Simulation summary

Ag2AlGaTe4 in #82 was studied in MACE-MPA-0 (machine-learned potential), where its bulk elastic modulus equals 38 GPa.
Within GGA-PBE, a (10-10) surface slab of Ti (approx. thickness 13 Å, Al instead of the outermost Ti) is found to have an electronic density of states near the Fermi level (within about 0.2 eV) of 0.973 states/eV per atom.